Within r2SCAN, O7 Sc2 Ti2 (Cm) is found to have a shear elastic modulus of 62.1 GPa and a Young modulus of 166 GPa.
Within r2SCAN+U, O5 Pb1 V2 (Pmmn) is found to have a shear elastic modulus of 41 GPa and a Young modulus of 100 GPa.
Within r2SCAN+rVV10, Ni2 S6 Zr3 (R3c) is found to have a shear elastic modulus of 51 GPa and a Young modulus of 130 GPa.
Fe1 Ga2 Mn5 (P4̄m2) was studied in r2SCAN, where its shear elastic modulus equals 57 GPa and its Young modulus equals 145 GPa.
Within PBEsol, Co1 Ni1 Si4 (P4/mmm) is found to have a shear elastic modulus of 83 GPa and a Young modulus of 215 GPa.
Within r2SCAN, O12 Sb6 W1 (R3̄) is found to have a shear elastic modulus of 13 GPa and a Young modulus of 32 GPa.
Within r2SCAN+rVV10, KTlGa2Te3 (P2/m) is found to have a shear elastic modulus of 14 GPa and a Young modulus of 34 GPa.
Within r2SCAN, Ag4 Cd1 Si2 Te7 (C2) is found to have a shear elastic modulus of 15 GPa and a Young modulus of 40 GPa.